Computed values

With r2SCAN on r2SCAN+rVV10 geometries, we obtain for a C atom (bonded to 3 H and C; one of 4 alike) of intact adsorbed Zr(NEtMe)4 on bare Cu(111) (coverage 0.67 per nm²) a Bader atomic charge q(C) in the electronic ground state of 0.01 e and a CLS_max − CLS_min for C 1s over like atoms (initial state) of 0.15 eV. With r2SCAN on r2SCAN+rVV10 geometries, we obtain for a C atom (bonded to 3 H and C; one of 4 alike) of intact adsorbed Si(OEt)4 on Al(111) (clean surface) (at a coverage of 0.91/nm²) (remark: the hole is probably overscreened in this small cell; a charge-transfer final state, so the main line may lie higher) a final-state Bader charge of C, including the core-hole charge of -1.16 e and an adsorbate Bader electron gain in the core-hole state (overstates charge transfer) of 0.60.